Simulation summary

* β-Si3N4, Si_N-V_N complex, at N sites with 3 Si neighbors (average 1.73 Å) and 3 Si neighbors (average 1.74 Å), spin moment 1 μB in the +1 charge state and 0 μB in the 0 charge state, with the 0 charge state in a metastable structure: r2SCAN (remark: such values missed their lab check) FWHM at 0 K of the luminescence from electron capture by a centre of charge +1 0.58 eV
* baddeleyite-type HfO2, C_i, total magnetic moment 0 μB for q = +2 and 1 μB for q = +1: HSE06 (remark: such values missed their lab check) FWHM at 0 K of the luminescence from electron capture by a centre of charge +2 0.52 eV
* 4H-SiC, Cl_C, at the h site of C, total magnetic moment 1 μ_B for q = 0 and 0 μ_B for q = -1: DD-r2SCAN (remark: such values missed their lab check) full width at half maximum of the emission band at 0 K for hole capture at charge -1 0.51 eV